Calculated properties

| Crystal | Space group | Case | Functional | Remark | Result |
|---|---|---|---|---|---|
| CrO4Pd | Cmmm, #65 | - | PBEsol+DMFT | - | largest lasting moment of a d shell in the paramagnet 1.971 μB; largest instantaneous moment of a d shell 2.386 μB; mass enhancement of the quasiparticles 2.495 |
| n = 2 Ruddlesden–Popper O7Sr3Ti2 | - | Ni atom occupying a Ti lattice site (NiTi), 1 in 4 | PBEsol+DMFT | - | largest lasting moment of a d shell in the paramagnet 0.039 μB; largest instantaneous moment of a d shell 1.184 μB |
| IrNiTaZn | I-4m2, #119 | - | PBEsol+DMFT | - | largest lasting moment of a d shell in the paramagnet 0.060 μB; largest instantaneous moment of a d shell 1.017 μB |
| Fe2Mn2Ni3Pd | P4/mmm, #123 | (110) slab, 3.7 Å film | PBEsol+DMFT | - | largest lasting moment of a d shell in the paramagnet 3.851 μB; largest instantaneous moment of a d shell 3.944 μB |
| F6PdSb | Fm-3m, #225 | (001) slab, 4.2 Å film | PBEsol+DMFT | - | largest lasting moment of a d shell in the paramagnet 0.975 μB; largest instantaneous moment of a d shell 1.010 μB |
| stannite-type Cu2HgSnTe4 | - | Pd atom occupying a Hg lattice site (PdHg), 1 in 4 | PBEsol+DMFT | - | largest lasting moment of a d shell in the paramagnet 0.022 μB; largest instantaneous moment of a d shell 0.492 μB |
| Ni4P4Ti5 | P-1, #2 | neutral Ti monovacancy (VTi) (4-fold site), 26-atom cell | PBEsol+DMFT | - | largest lasting moment of a d shell in the paramagnet 0.158 μB; largest instantaneous moment of a d shell 1.635 μB |
| Mn5Co | Cmmm | - | PBEsol+DMFT | - | largest lasting moment of a d shell in the paramagnet 0.828 μB; largest instantaneous moment of a d shell 2.217 μB; mass enhancement of the quasiparticles 1.978 |
| Ba3Ge2MnO8 | P-3m1, #164 | neutral O monovacancy (VO) (2-fold site), 28-atom cell | PBEsol+DMFT | - | largest lasting moment of a d shell in the paramagnet 4.834 μB; largest instantaneous moment of a d shell 4.851 μB |
| CrPPd | P-62m, #189 | - | PBEsol+DMFT | - | largest lasting moment of a d shell in the paramagnet 3.251 μB; largest instantaneous moment of a d shell 3.548 μB |
| Mn2Te3 | P6_3/mcm, #193 | - | PBEsol+DMFT | - | largest lasting moment of a d shell in the paramagnet 3.132 μB; largest instantaneous moment of a d shell 3.366 μB |
| NiPSe3 | C2/m | Ge substituting for P, 1 in 6 | PBEsol+DMFT | not the ground state | largest lasting moment of a d shell in the paramagnet 1.656 μB; largest instantaneous moment of a d shell 1.787 μB |